Computed values

GaAlAsP (space group P-4m2), 4 + 4 superlattice; GLLB-SC; hole effective mass mh* harmonically averaged over directions: 0.301 mₑ
orthorhombic K2PtSeS (space group Pmmm, orthorhombic), 1/1 superlattice; DFT-LDA; hole effective mass mh* harmonically averaged over directions: 1.243 mₑ
trigonal Mo2S3Se (space group P3m1, trigonal); DFT-LDA; hole effective mass mh* harmonically averaged over directions: 0.785 mₑ
NaLiNb2O6 (space group R3); DFT-LDA; hole effective mass mh* harmonically averaged over directions: 2.391 mₑ
monoclinic CdMg3Se4 (space group Cm, monoclinic); WC; hole effective mass mh* harmonically averaged over directions: 0.432 mₑ
tetragonal silver aluminum ditelluride (space group I-42d, tetragonal); DFT-LDA; hole effective mass mh* harmonically averaged over directions: 0.218 mₑ
monoclinic InGa2AlAs2P2 (space group Pm, monoclinic), 1/1 superlattice; DFT (PBE); hole effective mass mh* harmonically averaged over directions: 0.167 mₑ
K2PtC2 (space group P-3m1); rSCAN (remark: doubtful); hole effective mass mh* harmonically averaged over directions: 0.467 mₑ
orthorhombic Sc2In2AlGaN6 (space group Pmm2, orthorhombic), 1/1 superlattice; DFT (PBE); hole effective mass mh* harmonically averaged over directions: 0.542 mₑ
monoclinic Al3P2As (space group Cm, monoclinic); PBEsol+D3(BJ); hole effective mass mh* harmonically averaged over directions: 0.369 mₑ
trigonal Zn4TeSSe2 (space group P3m1, trigonal), 2/2 superlattice; rev-vdW-DF2; hole effective mass mh* harmonically averaged over directions: 0.237 mₑ
SnSi2GeO8 (space group P-4m2), 2 + 2 superlattice; DFT (PBEsol); hole effective mass mh* harmonically averaged over directions: 2.734 mₑ